rhombohedral LiLa2FeO6 (#148), -1.5% uniaxial deformation along [0001] by PBEsol+SOC (remark: not the ground state) → mean electron mass 1.11 electron masses
thiourea (CH4N2S) (Pnma) by DFT (LDA) → mean electron mass 1.37 electron masses
monoclinic AlNbO4, +1.6% uniaxial deformation along [010] by DFT-r2SCAN (remark: doubtful) → mean electron mass 1.33 electron masses
tetragonal BaFBr (#129), constrained to the BaFCl lattice by TPSS → mean electron mass 0.47 electron masses